| compound | space group | system | functional | remark | net magnetic moment [μB per atom] | experiment |
|---|---|---|---|---|---|---|
| Co4InGa | P-6m2 | - | DFT (LDA) | doubtful | 0.54 | - |
| CuO4Se | Cmcm | - | BLYP | - | 0.17 | - |
| Sr2RhO4 | I4/mmm | - | DFT-PBE | - | 0.12 | - |
| PdRu4Si | P-6m2 | - | WC | - | 0.26 | - |
| CoMnNiPd | Pmmm | - | DFT-PBE | - | 1.48 | - |
| Mo3ReS5Se3 | P3m1 | +0.8% biaxial strain in the (0001) plane | DFT (LDA) | - | 0.00 | - |
| B6Cr9Fe | I4/m | - | DFT-PBE | - | 0.08 | - |
| perovskite-type CMn4 | - | -2% biaxial strain in the (111) plane | DFT-PBE | doubtful | 0.02 | - |
| L12-ordered Fe3Pt | - | +2.4% biaxial strain in the (001) plane, other dimensions held | DFT-r2SCAN | - | 2.33 | unstrained Fe3Pt (Cu3Au (L1_2) type, ordered, Pm-3m): saturation moment per atom 2.2 μB (extrapolated to 0 K, magnetization) |
| Ag2Mn3O8Sn | Cmc21 | - | PBE+U | - | 0.79 | - |
| MgCoO2 | Pmc21 | -2.25% biaxial strain in the (001) plane | DFT-PBEsol | - | 0.00 | - |
| FeS6Ta3 | P6322 | spins ferromagnetic | PW91 | - | 0.07 | - |